Calculations on the (100) Cs<sub>5</sub>FeO<sub>4</sub> surface in P2<sub>1</sub>/c (terminated by Cs over O and Cs, from the bulk band edges) with HSE06 (remark: The ionisation energy lies outside the usual range, so it may be wrong) yield an electron affinity of -1.06 eV. Calculations on the (100) BaBi<sub>2</sub>S<sub>4</sub> surface in Cmcm (terminated by BaBi<sub>2</sub>S<sub>4</sub> over BaBi<sub>2</sub>S<sub>4</sub>, from the bulk band edges) with HSE06 yield an electron affinity of 3.81 eV. With HSE06, we obtain for the (001) AgVOF<sub>4</sub> surface in P2<sub>1</sub>/c (terminated by F over F, from the bulk band edges) an electron affinity of 5.97 eV. With HSE06, we obtain for the (11-20) SrGe<sub>7</sub>P<sub>12</sub> surface in R-3 (terminated by Ge over P, from the bulk band edges) an electron affinity of 3.49 eV. Calculations on the (01-12) CdS surface in R3m (terminated by half a layer of Cd over S and S, from the bulk band edges) with r2SCAN+rVV10 yield an electron affinity of 4.83 eV. Experimentally, CdS (P63mc) has an electron affinity of 4.5 eV. Calculations on the (110) CdSb<sub>2</sub> surface in I4<sub>1</sub>22 (terminated by half a layer of Cd over 2 Sb, from the bulk band edges) with r2SCAN+rVV10 yield an electron affinity of 4.33 eV. Calculations on the (010) Bi<sub>2</sub>SeS<sub>2</sub> surface in Immm (terminated by Bi<sub>2</sub>SeS<sub>2</sub> over Bi<sub>2</sub>SeS<sub>2</sub>, from the bulk band edges) with r2SCAN+rVV10 yield an electron affinity of 4.25 eV. With r2SCAN+rVV10, we obtain for the (010) TeSO<sub>5</sub> surface in P-1 (terminated by half a layer of O over half a layer of O, half a layer of O and O, from the bulk band edges) an electron affinity of 4.59 eV. With HSE06, we obtain for the (110) Ba<sub>4</sub>GeSiS<sub>8</sub> surface in Pmc2<sub>1</sub> (terminated by 2 Ba over S, from the bulk band edges) an electron affinity of 1.73 eV. With HSE06, we obtain for the (01-1) Fe<sub>2</sub>B<sub>2</sub>O<sub>5</sub> surface in P-1 (terminated by O over Fe, from the bulk band edges) an electron affinity of 1.87 eV. Calculations on the (001) surface of Rb2KScF6 in I4/m (ending in F over 2 Rb, from the bulk band edges) with HSE06 yield an electron affinity of -0.33 eV. With HSE06, we obtain for the (110) surface of MgHgCd2S4 in I-42m (ending in MgHgS2 over Cd2S2, from the bulk band edges) an electron affinity of 4.45 eV. Calculations on the (0001) surface of Ba3(AsO4)2 in R-3m (ending in Ba over 3 O, from the bulk band edges) with HSE06 yield an electron affinity of -0.62 eV. Calculations on a (001)-oriented surface of calcium nickel ruthenium oxide (Ca2NiRuO6) in C2/m, no. 12 (outermost layer Ni, subsurface O, from the bulk band edges) with r2SCAN yield an electron affinity of 4.01 eV. With HSE06, we obtain for a (010) slab of copper(II) tetrafluoroborate in C2/m (outermost layer 2 F, subsurface CuB2F4, from the bulk band edges) an electron affinity of 5.83 eV. Calculations on the (0001) hexagonal Li<sub>3</sub>P surface (terminated by Li over LiP, from the bulk band edges) with HSE06 yield an electron affinity of 2.00 eV.